crystal; space group; system; theory; remark; result; observed
MnPt6Ni5; P4/mmm; -; vdW-DF-cx; -; "N(E) within ~0.4 eV of E_F 1.414 states/eV per atom; spin polarization around the Fermi energy -35.44 %; largest atomic spin magnetic moment 3.738 μB"; -
MnNbS4; Amm2, No. 38; biaxial ε_∥ = +2.4%, (100) plane; DFT (LDA); doubtful; N(E) within ~0.4 eV of E_F 0.537 states/eV per atom; -
HfZr2WF12; R-3m, No. 166; uniaxial strain ε = -1.5% along [1-100]; optB88-vdW; -; N(E) within ~0.4 eV of E_F 0.515 states/eV per atom; -
Hf2ZrC3; Cmcm; -1.6% biaxial strain in the (001) plane; DFT-PBE; -; "N(E) within ~0.4 eV of E_F 0.139 states/eV per atom; energy relative to the unstrained structure 12.52 meV per atom; direction-averaged in-plane stress σ_ip (positive for tension) -9.905 GPa"; -
Ta5NbC6; Pmmm; +1.5% biaxial strain in the (001) plane; DFT-PBE; -; "N(E) within ~0.4 eV of E_F 0.327 states/eV per atom; energy relative to the unstrained structure 10.41 meV per atom; direction-averaged in-plane stress σ_ip (positive for tension) 9.665 GPa"; -
MnMoN2; P-6m2; at 12 GPa; DFT (LDA); -; "N(E) within ~0.4 eV of E_F 0.593 states/eV per atom; largest atomic spin magnetic moment 1.913 μB"; -
ordered WSe0.25Te1.75; Pm, No. 6; -; r²SCAN+D3(BJ); -; N(E) within ~0.4 eV of E_F 0.218 states/eV per atom; -
Co3NiSi8; Cmmm, No. 65; uniaxial strain ε = -1% along [100]; DFT-PBE; -; "N(E) within ~0.4 eV of E_F 0.282 states/eV per atom; energy relative to the unstrained structure 0.777 meV per atom; applied uniaxial stress (σ > 0 for tension) -1.851 GPa"; -
CuMn2S4; Fd-3m, No. 227; 1.5 GPa; DFT-PBEsol; -; "N(E) within ~0.4 eV of E_F 0.462 states/eV per atom; spin polarization around the Fermi energy -56.07 %; largest atomic spin magnetic moment 2.352 μB"; -
shandite Co3Sn2S2; -; non-spin-polarized; DFT-r2SCAN; -; N(E) within ~0.4 eV of E_F 0.527 states/eV per atom; -
ordered ReSe0.5Te1.5; P2_1/m, No. 11; -; DFT (LDA); -; N(E) within ~0.4 eV of E_F 0.535 states/eV per atom; -
Sr3CrN3; P6_3/m, No. 176; +3% strain along the [1-100] axis, no transverse cell relaxation; DFT-PBEsol; -; N(E) within ~0.4 eV of E_F 0.260 states/eV per atom; -
Hf2CN; P2/m; -; optB86b-vdW; -; N(E) within ~0.4 eV of E_F 0.226 states/eV per atom; -
cementite-type tricobalt carbide; -; uniaxial strain ε = -3.6% along [100]; DFT (LDA); -; "N(E) within ~0.4 eV of E_F 1.170 states/eV per atom; spin polarization around the Fermi energy -40.55 %; largest atomic spin magnetic moment 0.908 μB"; -
TiRu2IrO8; P2/m; +1.6% uniaxial strain along [100]; DFT-PBE; -; "N(E) within ~0.4 eV of E_F 0.603 states/eV per atom; energy relative to the unstrained structure 1.008 meV per atom; applied uniaxial stress (σ > 0 for tension) 1.960 GPa"; -
Mo3SnS8; Imm2, No. 44; biaxial ε_∥ = +1.5%, (010) plane; PBE+D3(BJ); -; "N(E) within ~0.4 eV of E_F 0.220 states/eV per atom; energy relative to the unstrained structure 5.568 meV per atom; direction-averaged in-plane stress σ_ip (positive for tension) 3.113 GPa"; -
Mo3VS8; Imm2, No. 44; shear strain of +1.5% between the [100] and [001] directions; r²SCAN+D3(BJ); -; "N(E) within ~0.4 eV of E_F 0.226 states/eV per atom; energy relative to the unstrained structure 1.028 meV per atom; τ_shear 1.249 GPa"; -
CoNi3Si8; P4/mmm, No. 123; -; DFT-r2SCAN; -; N(E) within ~0.4 eV of E_F 0.166 states/eV per atom; -
VNbC2; P-6; -; DFT-r2SCAN; -; N(E) within ~0.4 eV of E_F 0.434 states/eV per atom; -
TaWMo2P4; Pmm2, No. 25; -; DFT-PBEsol; -; N(E) within ~0.4 eV of E_F 0.445 states/eV per atom; -
W3Mo3Co7; R3m, No. 160; with the lattice vectors of Nb3Mo3Co7; DFT (LDA); -; "N(E) within ~0.4 eV of E_F 1.142 states/eV per atom; spin polarization around the Fermi energy -3.22 %; largest atomic spin magnetic moment 0.699 μB"; -
ZrPt3Se8; P2/m, No. 10; biaxial ε_∥ = -0.8%, (001) plane; DFT (LDA); -; N(E) within ~0.4 eV of E_F 0.278 states/eV per atom; -
Ag9InSnSb; P4mm, No. 99; -; PBE+D3(BJ); -; N(E) within ~0.4 eV of E_F 0.310 states/eV per atom; -
CuCrTiTe4; Ima2, No. 46; -; DFT-PBE; -; "N(E) within ~0.4 eV of E_F 0.393 states/eV per atom; spin polarization around the Fermi energy 17.51 %; largest atomic spin magnetic moment 2.876 μB"; -
Mn3SnN; P-4m2, No. 115; -; LAK; -; "N(E) within ~0.4 eV of E_F 0.640 states/eV per atom; largest atomic spin magnetic moment 3.402 μB"; Mn3SnN (T1 tetragonal (c/a > 1)): ordered moment = 3.5 μB (for Mn, Mn(III) site, approximate, preliminary data, neutron diffraction)
WMoPt3Al7; P312, No. 149; -; DFT-r2SCAN; -; N(E) within ~0.4 eV of E_F 0.406 states/eV per atom; -
La3Ta2N3O4; I-4m2, No. 119; -2.25% strain along the [110] axis, no transverse cell relaxation; DFT-r2SCAN; -; "N(E) within ~0.4 eV of E_F 0.249 states/eV per atom; energy relative to the unstrained structure 7.127 meV per atom; applied uniaxial stress (σ > 0 for tension) -7.338 GPa"; -
KFe2S6; Fd-3m, No. 227; 2 GPa; DFT-PBE; not the ground state; "N(E) within ~0.4 eV of E_F 0.787 states/eV per atom; spin polarization around the Fermi energy -29.01 %; largest atomic spin magnetic moment 1.626 μB"; -
Nb3WO8; Immm, No. 71; uniaxial strain ε = -1% along [010]; DFT-PBEsol; -; "N(E) within ~0.4 eV of E_F 0.462 states/eV per atom; energy relative to the unstrained structure 2.001 meV per atom; applied uniaxial stress (σ > 0 for tension) -5.301 GPa"; -
HfMo5CN5; P3m1, No. 156; biaxially strained by -4.5% in the (11-20) plane, cell otherwise fixed; DFT-r2SCAN; -; "N(E) within ~0.4 eV of E_F 0.355 states/eV per atom; energy relative to the unstrained structure 128.2 meV per atom; direction-averaged in-plane stress σ_ip (positive for tension) -48.91 GPa"; -
IrO2; Pa-3; -; r²SCAN+D3(BJ)-ATM+SOC; doubtful; N(E) within ~0.4 eV of E_F 0.578 states/eV per atom; -
Ta2NbC3; P-6m2, No. 187; uniaxial strain ε = -1% along [0001]; WC; -; N(E) within ~0.4 eV of E_F 0.435 states/eV per atom; -